Simulation summary

Crystal & Space group & Method & Electron effective mass [mₑ] \\
\hline
monoclinic In₃Al₃P₅Bi & No. 8 & PBEsol+D3 & 0.14 \\
Mg3Al2O6 & R3m & LDA & 0.35 \\